Calculated properties

HSE06-D3//r2SCAN+rVV10 run on HBr on the (0001) surface of low quartz, α-SiO2, with 9.7 F per nm², not dissociated, surface concentration 0.70E14 cm-2 (remark: not checked against measurements) finished: E_ads (negative for stable adsorption) = -0.20 eV
r2SCAN+rVV10 run on Ti substituting for Mo in an isolated 2H-MoS2 monolayer biaxially compressed by 2% (remark: not checked against measurements) finished: neutral defect formation energy referenced to hcp Ti and bcc Mo = 0.05 eV
r²SCAN run on amorphous In-Ga-O with In:Ga = 1:5, O atom (bonded to 1 In and 3 Ga; 3.10 Å from the defect) at an O vacancy (charge +2; the missing O was bonded to 3 Ga; nearest metals Ga at 2.0 Å, Ga at 2.0 Å, Ga at 2.3 Å, Ga at 2.8 Å and Ga at 3.0 Å) (remark: such values missed their lab check; a learned potential made the glass) finished: ¹⁷O NMR quadrupolar coupling parameter C_Q = -2.88 MHz, asymmetry parameter of the nuclear quadrupole interaction = 0.51
r2SCAN+rVV10 run on threefold-coordinated Ge with two Si and one Ge neighbours and an unpaired dangling bond, near SiO2 on relaxed Si0.5Ge0.5(001), 1.4 Å into the Si0.5Ge0.5 from interface 1, total charge 0, reaction: Ge-H + H2O → Ge-OH + H2 (remark: one path at one site in one model; not checked against measurements) finished: E_TS − E_IS = 1.51 eV, activation energy of the reverse reaction = 1.11 eV, reaction energy = 0.40 eV
rev-vdW-DF2 run on amorphous InGaZnO4 with 6.9 OH per nm², band of the bend of OH bonded to Ga and In (the higher in wavenumber of 2 such; one mode per cell) at the reacting site before the step O-SiH2(NHtBu)* + H2O → O-SiH2(OH)* + tBuNH2 (earlier: SiH2(NHtBu)2 binds at O-H and loses NHtBu as tBuNH2), 1.2 nm² cell (remark: such values missed their lab check in r2SCAN+rVV10; one small patch, and a learned potential made the glass) finished: harmonic wavenumber = 1153 cm^-1
r²SCAN run on amorphous Ga-Zn-O with Ga:Zn = 1:1, O atom (bonded to 1 Ga and 2 Zn; 2.97 Å from the defect) at interstitial H (charge +1; as a hydroxyl; nearest metals Zn at 2.4 Å, Zn at 2.5 Å, Zn at 2.5 Å, Ga at 3.0 Å and Zn at 3.0 Å) (remark: not checked against measurements; a learned potential made the glass; without the cell's charged background, about 0.2 eV higher per unit of positive charge; with the core hole its sign may differ) finished: initial-state O 1s core-level binding energy shift relative to the O average in the defect-free film = -0.52 eV, ΔE_B(O 1s, initial state) with respect to the same site in the defect-free cell = 0.05 eV
HSE06-D3(BJ) on r2SCAN+rVV10 geometries run on eclipsed parallel GaSe bilayer (AbbA AbbA stacking), P = 4 GPa along the layer normal, ABC notation starting at the bottom, uppercase for anion sites (remark: not checked against measurements; sensitive to the layer spacing, which this method didn't relax) finished: energy (enthalpy) referenced to the AbbA BccB stacking = 298.18 meV per unit cell
r2SCAN-D4//ωB97X-D3(BJ) run on reaction of SiBr4 with CH3C(O)OH to form SiBr3OC(CH3)(O) and HBr in the gas phase finished: ΔH of reaction at 298 K = -5.8 kJ mol⁻¹
transition-state theory on HSE06-D3(BJ)//r2SCAN+rVV10 run on clean Ge(001)-(2×1) apart from the reaction site, reaction F* + H* → HF(g) (recombinative desorption) at the two atoms of one dimer (Ge-F and Sn-H), 2.56 nm² surface cell (remark: r2SCAN+rVV10 missed its lab check on barriers) finished: log10(k/s⁻¹) at 300 °C = -1.5, log10(k/s⁻¹) at 400 °C = 0.7, log10(k/s⁻¹) at 500 °C = 2.3
RPBE on rescaled r2SCAN geometries run on one chlorine atom introduced into the amorphous Ti37Al27C36 structure, in one cell, at the highest saddle of the easiest endless path, with nearby atoms Al 2.22, Al 2.26, Ti 2.35, Al 2.54 Å away, without zero-point energy (remark: not checked against measurements; the glass itself settled at a site, which makes this unsure; a most stable site has a host atom moved to another place, and a lower one may have been missed; for H in metallic glasses such barriers are mostly above the measured ones; a learned potential made the glass) finished: E_a for diffusion = 2.92 eV
ωB97M-V/C-PCM//B3LYP-D4 with no outer waters run on reaction [Hf(OH)4(H2O)2] + C7H6O3 ⇌ [Hf(C7H4O3)(OH)2(H2O)3] + H2O in aqueous solution, ligand, in any protonation state: salicylate (remark: not checked against measurements, and ωB97M-V/SMD's mean absolute error on binding constants is 9.3 log units) finished: logarithm of the equilibrium constant (log_10 K) at 25 °C = 3.9
a mean-field microkinetic model on r2SCAN+rVV10//rev-vdW-DF2 (worse than guessing on published processes) run on thermal ALD of TiSi2 on Si-terminated C49-TiSi2(021) (axes a < c < b) from TiCpCl3, then SiH2Cl2, doses: 10 Pa for 2 s then 100 Pa for 10 s, with 5 s purges (remark: this model missed its lab check; the model has no sink for the precursor's carbon, so any that stays limits growth; some by-products' volatility is assumed; saturation is unsure, as dense layers rebuild the surface; no growth of TiSi2, with solid SiC favoured; that may be false, as this functional puts deposition too far uphill) finished: net per-cycle Si growth at 400 °C = 0.00 atoms/nm², net per-cycle Ti growth at 400 °C = 0.00 atoms/nm²
ωB97X-D3(BJ) run on the product complex of the gas-phase protolysis Sn(N(CH3)2)4 + HCl → Sn(N(CH3)2)3Cl + HN(CH3)2, singlet finished: H-N internuclear distance for the bond formed in going from reactants to products = 1.01 angstrom, Mayer bond order (MBO) of the H–N bond created during the reaction = 0.95
RPBE//rev-vdW-DF2 run on reaction Sc(Me-amd)3(g) + 3 [Al(CH3)2Cl]2(g) → Al3Sc(s) + 3 Al(CH3)Cl2(g) + 3 CH3CHNCH3(g) + 9/2 C2H4(g) + 3 HCN(g) + 6 H2(g), Me-amd: N,N'-dimethylacetamidinate (remark: this method missed its lab check, putting depositions too far uphill) finished: reaction free energy ΔG(T = 300 °C, p_i = 1 bar for each gas) = 0.48 eV, reaction free energy ΔG(T = 400 °C, p_i = 1 bar for each gas) = -1.59 eV
DD-PBE0 on HSE06 geometries run on monoclinic zirconium(IV) oxide, Sn substituting for Zr, charge -1, spin 1/2, about C1 symmetry, nucleus: O with 3 Zr at 2.11 to 2.23 Å and 1 Sn at 2.37 Å, 2.37 Å from the atom with the most spin (remark: this charge is never the stable one) finished: ¹⁷O hyperfine coupling (A_xx + A_yy + A_zz)/3 = -53.5 MHz, A_dip(¹⁷O) (A∥ = A_iso + 2A_dip) = -5.06 MHz, C_Q(¹⁷O) = -1.58 MHz, Voronoi atomic spin population ρ = 0.050 electrons
r²SCAN run on amorphous In-Zn-O with In:Zn = 1:5, Zn atom (bonded to 4 O; 3.10 Å from the defect) at an O vacancy with one H 2.6 Å away (charge +1; as H on metal; the missing O was bonded to 1 In and 3 Zn; the metals nearest to the vacant site are Zn at 2.4 Å, Zn at 2.6 Å, Zn at 2.7 Å, In at 2.9 Å and Zn at 3.1 Å) (remark: not checked against measurements; a learned potential made the glass; includes a lasting rearrangement of the glass; without the cell's charged background, about 0.2 eV higher per unit of positive charge; with the core hole its sign may differ) finished: initial-state Zn 1s core-level binding energy shift relative to the Zn average in the defect-free film = 0.51 eV, ΔE_B(Zn 1s, initial state) with respect to the same site in the defect-free cell = 0.26 eV
rev-vdW-DF2 run on dissociation of adsorbed CH3CH2I into CH2CH2I* and H* on Ru(0001) bearing 1.3 hexafluoroacetylacetonate per nm², 1.59 nm² cell, hfac: hexafluoroacetylacetonate (remark: a reactant or product has no intact minimum; further bonds break past the saddle) finished: C-H bond length in the transition state (breaking bond) = 1.19 angstrom, absolute value of the transition-state imaginary frequency, frozen slab = 51 cm^-1, net charge on the adsorbate at the saddle point (Bader partitioning) = 0.12 e, zero-point vibrational energy correction to the forward reaction barrier = -0.12 eV
HSE06-D3(BJ)//r2SCAN+rVV10 with a CCSD(T) cluster correction run on β-Si3N4(0001) with a mixed termination of 6.0 NH2 nm⁻² and 6.0 NH nm⁻², etch step (*N)2(*NH)Si(OH) + HF(g) + H2O(g) → (*N)2SiF(OH)···*NH2 + H2O(g) (HF adding across the Si-N back bond (to *NH), with H2O as the proton's relay), 1.50 nm² surface cell (remark: not checked against measurements; a proton is already shared or passed in the adsorbed state) finished: co-adsorption energy of the two reactant molecules (negative if bound) = -1.03 eV
r²SCAN run on zirconium boride in P6/mmm, vacancy-assisted Mg migration, on the Zr sublattice, in a pair with one Zr vacancy (remark: not checked against measurements; activation energies built on it missed their lab check) finished: migration energy in the (001) plane = 5.23 eV, upper bound on the migration barrier for three-dimensional diffusion = 8.31 eV, E_saddle,max (solute hops) − E_min (solute–vacancy pair) = 2.21 eV
HSE06 + one-dimensional multiphonon theory run on monoclinic hafnium(IV) oxide, Mg substituting for Hf adjacent to an O vacancy defect, O site surrounded by 3 Hf atoms averaging 2.08 Å away, m_tot(q = +1) = 1 μB, m_tot(q = 0) = 0 μB (remark: one charge is never the lowest (negative U); the host also self-traps holes; from an extrapolated curve; near or past the s-wave limit, so it only shows fast capture; such values missed their lab check badly, and real capture can be far faster) finished: σ_p (direct multiphonon, 300 K, q = 0) = 1.1e-14 cm², σ_p (direct multiphonon, 150 K, q = 0) = 1e-14 cm², σ_p (direct multiphonon, 450 K, q = 0) = 1.1e-14 cm², direct multiphonon rate coefficient for hole capture at room temperature into the defect with initial charge q = 0 = 7.2e-08 cm³/s, E_a of the hole-capture cross-section σ_p(T) around 300 K (initial charge state q = 0) = 0.00 eV
r²SCAN run on cubic indium monophosphide in F-43m, N substituting for P adjacent to a H interstitial defect, charge +1, C3v symmetry, atom: the defect's H, with 1 N as neighbours finished: Einstein frequency along the stiffest axis (all other atoms fixed) = 3225 cm^-1, Einstein wavenumber along the intermediate principal axis (all other atoms fixed) = 778 cm^-1, ν̃_E (softest axis, all other atoms fixed) = 776 cm^-1
RPBE run on Ti substituting for Sc at the coincidence interface of Al3Sc(111) with Ti-terminated TiN(111), 1 solute per 0.87 nm², 1:4 surface unit cell match, twist angle 0°, TiN strain -3.4% and -3.4% (remark: not checked against measurements; an idealized interface, with no sites tried inside the TiN) finished: energy of the solute at its most stable segregation site minus that on a substitutional site in bulk Al3Sc = -0.26 eV
HISS run on 4H-carborundum in P63mc, Mg substituting for Si adjacent to Mg substituting for Si, hexagonal and quasi-cubic Si sites, net spin 2 μB at charge 0 and 3 μB at charge -1, metastable configuration at charge 0 (remark: may be a broken-symmetry spin state; the spin is unsure; this method missed its lab check) finished: acceptor ionization energy (0/1-) = 0.80 eV, (0/1-) thermodynamic transition level below the conduction band edge = 2.89 eV
HSE06 ΔSCF on r2SCAN+rVV10 geometries run on clean wurtzite ZnO(10-10), F atom (in F5W; bonded to W; F-W 1.83 Å; one of 3 alike) of the adsorbed product of the step WF6 → WF5* + F*, adsorbed at an areal density of 0.75/nm² (remark: not checked against measurements; the product may have lower forms; less sure, as electrons probably drifted into a level that the hole pulls down) finished: F 1s binding energy shift relative to F bonded to W in gas-phase WF6 = -2.26 eV